Simulation summary

- amorphous InGaZnO4 with a low mass density of 4.75 g cm⁻³, In atom (bonded to 4 O; to 5 O without the defect; 2.32 Å from the defect) at an O vacancy (charge +2; the missing O was bonded to 2 In and 1 Ga; nearest metals In at 2.1 Å, In at 2.3 Å, Ga at 2.7 Å, Ga at 3.3 Å and Ga at 3.9 Å): DFT-r2SCAN (remark: such values missed their lab check, which had only other elements; a learned potential made the glass) quadrupole coupling C_Q of ¹¹⁵In -304 MHz, field-gradient asymmetry η 0.69